crystal & space group & case & method & Seebeck coefficient at 900 K (doping 1e+18 per cm³) [μV/K] & Seebeck coefficient at 900 K (doping 1e+19 per cm³) [μV/K] & Seebeck coefficient at 900 K (doping 1e+20 per cm³) [μV/K] & Seebeck coefficient at 900 K (doping 1e+21 per cm³) [μV/K] \\
\hline
CoP$_{2}$ & No. 14 & p-type carriers & HSE06 + SOC & 227 & 454 & 306 & 137 \\
O$_{7}$Tb$_{2}$Ti$_{2}$ & No. 227 & conduction-band electrons & HSE06 hybrid DFT & -794 & -596 & -400 & -223 \\